With rVV10, we obtain for SSeTa [R3m, rhombohedral] a ΔHf of -0.94 eV per atom. With PBE, we obtain for CuGe2O6Pb3 [P4mm, tetragonal] (remark: doubtful: it includes the strain energy of another functional's geometry) a ΔHf of -0.92 eV per atom. With PBE, we obtain for CGeOSn [R3m, rhombohedral] (remark: doubtful: it includes the strain energy of another functional's geometry) a ΔHf of 0.10 eV per atom. With SevenNet-l3i5+D3(BJ) (machine-learned potential), we obtain for hafnium titanium bromide (HfTiBr8) [P2, monoclinic] a ΔHf of -1.51 eV per atom.